DFT results

rev-vdW-DF2 predicts that the reaction RuF5* + Al* → RuF4* + AlF* on Al-terminated RuAl(100) precovered with 14.9 Al per nm² (1.07 nm² cell) (remark: this method missed its lab check on clean surfaces' barriers; the surface itself rearranges; the layer is metastable; the clean surface's value is doubtful; the barrier may be too low, as DFT didn't follow the whole path; further bonds break past the saddle) has a ΔE$_{TS}$ relative to the clean surface (gas-phase reference for both) of 0.75 eV.
r2SCAN+rVV10//rev-vdW-DF2 predicts that the decomposition of surface-bound CH$_3$OH to surface-bound CH$_2$OH and H on Mo(321) with 1.2 coadsorbed C$_6$H$_6$ per nm² (cell cross-section 1.67 nm^2) (remark: the same calculation in rev-vdW-DF2 missed its lab check on clean surfaces' barriers; the clean surface's cell may differ in width) has a ΔE$_{TS}$ relative to the clean surface (gas-phase reference for both) of 0.06 eV.
RPBE//rev-vdW-DF2 predicts that the elementary step Ru(CO)$_4$* → Ru(CO)$_3$* + CO* over Ru(0001) in the presence of 7.9 preadsorbed NH species per nm² (cell cross-section 1.02 nm^2) (remark: the layer rearranges into a higher form than its reference, and a lower one may exist; the clean surface's value is doubtful; the top lies below the separated reactants or products) has a ΔE$_{TS}$ relative to the clean surface (gas-phase reference for both) of 1.15 eV.
r2SCAN+rVV10//rev-vdW-DF2 gives the reaction Cu(dmap)2* → Cu(dmap)* + dmap* on Al-terminated θ-CuAl2(001) precovered with 5.5 CH3 per nm² (1.83 nm² cell, dmap: 1-dimethylamino-2-propoxide) (remark: the same calculation in rev-vdW-DF2 missed its lab check on clean surfaces' barriers; the surface itself rearranges; the layer rearranges into a higher form than its reference, and a lower one may exist; the clean surface's value is doubtful) a ΔE$_{TS}$ relative to the clean surface (gas-phase reference for both) of 1.26 eV.
RPBE//rev-vdW-DF2 gives the reaction Co(tmeda)Cl* → CoCl* + tmeda* on Co/Si-terminated CoSi(100) precovered with 15.4 Si per nm² (1.56 nm² cell, tmeda: tetramethylethylenediamine) (remark: the saddle has no imaginary mode on a rigid slab; the surface itself rearranges; the layer is metastable; a lower path, on which other bonds change too, may exist; the clean surface was searched harder than the layer; DFT didn't follow the whole path; the saddle is mainly another motion than the bond's breaking; it binds differently on the clean surface; the clean surface's cell may differ in width) a ΔE$_{TS}$ relative to the clean surface (gas-phase reference for both) of 0.32 eV.
RPBE//rev-vdW-DF2 gives the reaction ScCp2Cl* → ScCpCl* + (Cp)* on Al/Sc-terminated Al3Sc(111) precovered with 5.4 C2H5 per nm² (cell cross-section 2.03 nm^2) (remark: the layer rearranges into a higher form than its reference, and a lower one may exist; it binds differently on the clean surface; DFT didn't follow the whole path; the clean surface's value is doubtful) a ΔE$_{TS}$ relative to the clean surface (gas-phase reference for both) of 3.70 eV.
optB88-vdW//rev-vdW-DF2 predicts that the elementary step CH$_2$CHCHN(CH$_2$)CH$_2$* → CH$_2$NCH$_2$* + CH$_2$CHCH* over the Si termination of NiSi$_2$(111) in the presence of preadsorbed oxygen (7.8 atoms/nm²) (cell cross-section 1.15 nm^2) (remark: the same calculation in rev-vdW-DF2 missed its lab check on clean surfaces' barriers; the layer has a lower arrangement that the search missed; the surface itself rearranges; counts from the reactant's rearranged layer; the search may have missed a lower arrangement of the layer; may include a further rebuilding of the surface) has a ΔE$_{TS}$ relative to the clean surface (gas-phase reference for both) of 0.43 eV.
rev-vdW-DF2 predicts that WOF* dissociation to WF* + O* over O-precovered (9.6 nm⁻²), Si-terminated tetragonal WSi$_2$(112) (cell cross-section 1.24 nm^2) (remark: this method missed its lab check on clean surfaces' barriers; the layer has a lower arrangement that the search missed; the barrier may be too high, as the path starts above the reactants' lowest state; the saddle has no imaginary mode on a rigid slab; the surface itself rearranges; the layer rearranges into a higher form than its reference, and a lower one may exist; the search may have missed a lower arrangement of the layer; may include a further rebuilding of the surface; the barrier may be too low, as DFT didn't follow the whole path) has a ΔE$_{TS}$ relative to the clean surface (gas-phase reference for both) of 0.89 eV.